Simulation summary

| compound | symmetry | case | method | vacuum work function [eV] |
|---|---|---|---|---|
| intermetallic MnPdNiGa | I-4m2 | (100) surface, 3.8 Å thick | HISS | 4.26 |